At the HSE06 level, a Si dangling bond (backed by two Si and one Ge, a centre of the Pb family) with Al in place of the Si near the interface of Si<sub>0.75</sub>Ge<sub>0.25</sub>(001)/SiO<sub>2</sub> interface with Si<sub>0.75</sub>Ge<sub>0.25</sub> pseudomorphically strained to Si (depth in Si<sub>0.75</sub>Ge<sub>0.25</sub> = 0.9 Å, relative to interface 1) (remark: one site in one model; shallow levels aren't counted) shows a stable charge state for E<sub>F</sub> from E<sub>V</sub> to E<sub>C</sub> in Si<sub>0.75</sub>Ge<sub>0.25</sub> of 0.00 e.